Calculated properties

amorphous SiO2 with 1.4 free OH per nm², one impact of a neutral 5 eV F atom, incident along the normal, aimed at a point 0.1 Å from the highest Si atom, on a line that passes 1.28 Å from O at the top and 1.96 Å from H 0.1 Å above the top, slab at 0 K, depths below the host's highest atom, negative above it
functional: r2SCAN molecular dynamics
remark: one trajectory, not a mean; a learned potential made the glass
r(projectile–nearest atom) at t = 1.3 fs: 2.87 Å
r(projectile–nearest atom) at t = 9.9 fs: 2.31 Å
r(projectile–nearest atom) at t = 18.5 fs: 1.82 Å
r(projectile–nearest atom) at t = 28 fs: 1.66 Å
r(projectile–nearest atom) at t = 34 fs: 1.43 Å
r(projectile–nearest atom) at t = 47.5 fs: 1.79 Å

F/Si(100)-(2×1) (two F per dimer, one on each atom), one impact of a neutral 5 eV H atom, incident along the normal, aimed at a point 0.1 Å from the highest Si atom, on a line that passes 0.59 Å from F 1.5 Å above the top and 0.10 Å from Si at the top, slab at 0 K, depths below the host's highest atom, negative above it
functional: r2SCAN molecular dynamics
remark: one trajectory, not a mean
r(projectile–nearest atom) at t = 0.3 fs: 2.83 Å
r(projectile–nearest atom) at t = 2.3 fs: 2.22 Å
r(projectile–nearest atom) at t = 4.4 fs: 1.62 Å
r(projectile–nearest atom) at t = 6.6 fs: 1.08 Å
r(projectile–nearest atom) at t = 9.1 fs: 0.83 Å
r(projectile–nearest atom) at t = 11.6 fs: 1.34 Å